{"compound": "a free-standing (111) film of 6 cation layers cut from monoclinic (P21/c) ZrO2", "system": "bare, doped with 1 Si for Zr per 49 Å² cell, dopants in the second cation layer", "method": "r²SCAN on r²SCAN+rVV10 geometries", "remark": "the same calculation in r2SCAN+rVV10 missed its lab check", "dopant segregation energy referenced to the film's central layers (negative when segregation is favoured) [eV per Si]": -0.521}
{"compound": "vacuum-separated Hf0.5Zr0.5O2 (-111) slab containing 6 cation layers and constructed from the monoclinic structure (space group P21/c)", "system": "Hf and Zr in alternate planes, 2×1 cell, bare, doped with 1 Si for Hf per 88 Å² cell, dopants in the second cation layer", "method": "r²SCAN on r²SCAN+rVV10 geometries", "remark": "the same calculation in r2SCAN+rVV10 missed its lab check", "dopant segregation energy referenced to the film's central layers (negative when segregation is favoured) [eV per Si]": -0.017}
{"compound": "freestanding (001)-oriented antipolar Pbca HfO2 thin film with a thickness of 6 cation layers", "system": "indexed on a 10.0 × 5.2 × 5.0 Å cell, bare, doped with 1 Si for Hf per 52 Å² cell, dopants in the outermost cation layer", "method": "PBEsol on r²SCAN+rVV10 geometries", "remark": "the same calculation in r2SCAN+rVV10 missed its lab check", "dopant segregation energy referenced to the film's central layers (negative when segregation is favoured) [eV per Si]": -2.352}